According to r2SCAN+rVV10, monoclinic CsKPtTe$_2$S [P2$_1$/m] has a formation energy of -0.88 eV/atom.